Simulation summary

r2SCAN meta-GGA gives Sc3RuAu2 (space group P4/mmm) an absorption of a small sphere in water (400 to 700 nm) of 21 μm²/μm³ and an absorption of a small sphere in water (700 to 1350 nm) of 7.4 μm²/μm³.

r2SCAN meta-GGA predicts that Pb2PtO6 (space group Pnnm) has an electron density of states mass of 0.68 m_e, an effective density of conduction states at 300 K of 1.4e+19 per cm³, a distance to the next conduction band of 1.37 eV, a hole mass of 3.1 m_e, a hole density of states mass of 5.2 m_e and an effective density of valence states at 300 K of 3e+20 per cm³.